Ti3Sb(101) surface (space group I4/mcm, tetragonal), slab thickness = 9.3 Å by DFT (r2SCAN) => calculated band-gap energy 0.0 eV [experiment: bulk Ti3Sb (A15, Pm-3n): band gap = 0 eV (a metal, no gap)]
MgHfAs2(11-20) surface (space group R-3m, rhombohedral), slab thickness = 5.7 Å by HISS+SOC => calculated band-gap energy 0.0 eV
NiCuAl2 (space group Fm-3m), (110) surface, 8.2 Å film by DFT (LDA) => WF 4.9 eV
ZnMoN2 (space group P63mc) by SG4 => density of electronic states g(E) within roughly 0.2 eV on either side of the Fermi level 0.036 states/eV per atom
CdZn2S3 (space group Cm, monoclinic), indium substituting for cadmium (site 2 of 2), 1/6 substitution by DFT-PBEsol (remark: doubtful: the moment doesn't fit the electron count, so bands are partly filled on this k-mesh) => total spin moment ms of the cell 0.750 Bohr magnetons, maximum local spin moment 0.157 Bohr magnetons
LaMnSi (space group P4/nmm), (100) surface, 4.0 Å film by DFT-PBEsol => density of electronic states g(E) within roughly 0.2 eV on either side of the Fermi level 0.670 states/eV per atom, spin polarisation in the vicinity of the Fermi level -39.70 %, maximum local spin moment 1.972 Bohr magnetons
RuCuGa2(110) surface (space group P4/mmm, tetragonal), slab thickness = 6.6 Å by DFT (r2SCAN) => surface energy γ 1.2 J/m^2
Ti3Sn (space group Pm-3m), Zn substituting for Sn, 12.5% Zn by DFT-PBEsol => density of electronic states g(E) within roughly 0.4 eV on either side of the Fermi level 1.419 states/eV per atom
In3PSb2 (space group P-3m1), (11-20) surface, 4.0 Å film by DFT (r2SCAN) (remark: doubtful: it includes the strain energy of another functional's geometry) => surface energy γ 0.3 J/m^2
LaBiO2I2 (space group P4mm, tetragonal) by sX-LDA => calculated band-gap energy 2.1 eV
Nb2WMo4 (space group R3m), Mn substituting for Mo (next to 4 Mo and 4 Nb), 1 in 16 by DFT (r2SCAN) => density of electronic states g(E) within roughly 0.4 eV on either side of the Fermi level 0.496 states/eV per atom
LaY2B6 (space group R-3m, rhombohedral) by RPA@r2SCAN (remark: doubtful: it includes the strain energy of another functional's geometry) => ΔE_mix vs. P6/mmm YB2 and P6/mmm LaB2 38.58 meV atom⁻¹
MgCu2SnTe4 (space group I-42m, tetragonal), lead substituting for tin, 1/4 substitution by DFT (r2SCAN) => substitutional energy 0.3 eV
SrRhZnIn (space group R3m, rhombohedral) by PET-OMAD-S (machine-learned potential) => bulk modulus B0 51 GPa
ordered GaP0.5As0.5 (space group P1, triclinic), neutral arsenic-on-phosphorus antisite defect (site 2 of 4), 32 atoms per supercell, pure elements as reference by DFT (r2SCAN) => energy of formation 0.1 eV
LaSc3Zn4 (space group P4/mmm), Mg substituting for Sc (site 2 of 3), 1 in 12 by DFT (r2SCAN) => lattice parameter a 4.875 Å, c lattice constant 6.918 Å, average nearest-neighbor distance at the 14-coordinate dopant site 3.259 Å, change in average atomic volume 0.051 %
cesium aluminum chloride (CsAlCl4) (space group Pnma, orthorhombic), neutral aluminum-site vacancy, 24 atoms per supercell by PBEsol+SOC => total spin moment ms of the cell 0.999 Bohr magnetons, maximum local spin moment 0.372 Bohr magnetons, magnitude of the largest atomic orbital magnetic moment 0.000 Bohr magnetons
α′-Ag3In(311) surface, slab thickness = 6.2 Å by DFT-PBEsol (remark: doubtful) => density of electronic states g(E) within roughly 0.2 eV on either side of the Fermi level 0.389 states/eV per atom
Ti5MoMn6, thin film exposing the (001) face, roughly 12 Å in thickness, a {110} face of the cubic parent, outermost titanium substituted with hafnium by SOGGA => density of electronic states g(E) within roughly 0.2 eV on either side of the Fermi level 0.940 states/eV per atom, spin polarisation in the vicinity of the Fermi level -34.12 %, maximum local spin moment 1.650 Bohr magnetons
MnGaGe (space group P4/nmm, tetragonal), arsenic substituting for germanium, 1/8 substitution by DFT-PBEsol => density of electronic states g(E) within roughly 0.4 eV on either side of the Fermi level 0.607 states/eV per atom, spin polarisation in the vicinity of the Fermi level -45.94 %, total spin moment ms of the cell 12.01 Bohr magnetons, maximum local spin moment 1.701 Bohr magnetons
Ta3RuSe8 (space group Cm, monoclinic), arsenic substituting for selenium (site 2 of 4), 1/16 substitution by DFT (r2SCAN) (remark: doubtful: it includes the strain energy of another functional's geometry) => substitutional energy 1.6 eV
TaMoN (space group P4/nmm, tetragonal), lanthanum substituting for tantalum, 1/8 substitution by hybrid DFT (HSE06) => density of electronic states g(E) within roughly 0.4 eV on either side of the Fermi level 0.203 states/eV per atom
lithia (Li2O) (space group Fm-3m, cubic), (311) surface plane, slab thickness = 9.7 Å by HISS => conduction band minimum below the vacuum level 1.1 eV
Nb5V(110) surface (space group C2/m, monoclinic), slab thickness = 9.2 Å by hybrid DFT (HSE06) => calculated band-gap energy 0.0 eV